First-principles data

r²SCAN+rVV10 run on (0001)-oriented wurtzite-phase ZnO, surface-hydroxylated to 5.6 bridging OH groups/nm², surface O atom (bonded to H and Zn, and to Si of the adsorbate; donating an H bond to O; 0.5 Å above the adsorbate-free surface's top heavy atom) beside intact adsorbed SiMe2(NMe2)2, 0.92 nm⁻² coverage (remark: the slab has an unscreened polarization field; a bond of the surface opens) finished: internuclear distance of the oxygen-hydrogen bond = 0.98 angstrom, internuclear distance of the oxygen-zinc bond = 2.02 angstrom, surface–adsorbate O–Si bond length = 1.85 angstrom, H···O distance of the donated hydrogen bond = 1.86 angstrom
r²SCAN+rVV10 run on hydroxylated β-Ga2O3(010) surface with 5.8 terminal and 5.8 bridging OH groups per nm², surface O atom (bonded to H and Ga, and to Ti of the adsorbate; 0.4 Å below the adsorbate-free surface's top heavy atom; one of 2 alike) beside the adsorbed product of the step O-H* + TiCl4 → O-TiCl3* + HCl, 0.73 nm⁻² coverage (remark: the product may have lower forms) finished: internuclear distance of the oxygen-hydrogen bond = 0.96 angstrom, internuclear distance of the oxygen-gallium bond = 1.94 angstrom, surface–adsorbate O–Ti bond length = 2.07 angstrom
r²SCAN+rVV10 run on hydroxyl-covered (0001) face of alpha-Al2O3 bearing 15.3 bridged OH groups per square nanometre, surface O atom (bonded to H and 2 Al, and to Al of the adsorbate; donating an H bond to O; 0.2 Å above the adsorbate-free surface's top heavy atom) beside the adsorbed product of the step O-H* + AlMe3 → O-AlMe2* + CH4, 0.73 nm⁻² coverage (remark: the product may have lower forms) finished: internuclear distance of the oxygen-hydrogen bond = 0.97 angstrom, shortest O–Al bond length = 1.89 angstrom, O-Al bond length (max) = 2.21 angstrom, surface–adsorbate O–Al bond length = 1.91 angstrom, H···O distance of the donated hydrogen bond = 2.05 angstrom
r²SCAN+rVV10 run on hydroxylated (0001) surface of hexagonal La2O3 with 10.0 OH groups per nm², surface O atom (bonded to H and La, and to Al of the adsorbate; 1.1 Å above the adsorbate-free surface's top heavy atom) beside the adsorbed product of the step O-H* + O-AlMe(OiPr)* → (O)2Al(OiPr)* + CH4 (earlier: AlMe2(OiPr) monomer binds at O-H and loses Me as CH4), 0.83 nm⁻² coverage (remark: one of several forms of this termination; the surface is metastable, as it has a lower form; the product may have lower forms) finished: internuclear distance of the oxygen-hydrogen bond = 0.96 angstrom, internuclear distance of the oxygen-lanthanum bond = 2.75 angstrom, surface–adsorbate O–Al bond length = 1.77 angstrom
r²SCAN+rVV10 run on aminated m-HfO2(001) (3.8 μ-NH2 nm⁻², 3.8 μ-OH nm⁻²), O atom (bonded to H and C, and to Hf of the surface; accepting an H bond from N, donating an H bond to O) of intact adsorbed EtOH, 0.95 nm⁻² coverage (remark: the surface is metastable, as it has a lower form) finished: internuclear distance of the oxygen-hydrogen bond = 0.99 angstrom, internuclear distance of the oxygen-carbon bond = 1.43 angstrom, adsorbate–substrate bond distance d(O–Hf) = 2.37 angstrom, H···A hydrogen-bond length (accepted from N) = 2.26 angstrom, H···O distance of the donated hydrogen bond = 1.83 angstrom, height along the surface normal, measured from the adsorbate-free slab's topmost heavy atom = 0.7 angstrom
r²SCAN+rVV10 run on (101)-oriented α-cristobalite SiO2 with a single-silanol surface concentration of 4.9 × 10¹⁴ cm⁻², surface O atom (bonded to H and Si, and to Y of the adsorbate; donating an H bond to O; 0.1 Å below the adsorbate-free surface's top heavy atom) beside the adsorbed product of the step O-Y(C5H5)2* + O3 → O-Y(C5H5)(C5H5O3)* (earlier: YCp3 binds at O-H and loses Cp as CpH), 0.61 nm⁻² coverage (remark: the product may have lower forms) finished: internuclear distance of the oxygen-hydrogen bond = 0.98 angstrom, internuclear distance of the oxygen-silicon bond = 1.67 angstrom, surface–adsorbate O–Y bond length = 2.45 angstrom, H···O distance of the donated hydrogen bond = 2.14 angstrom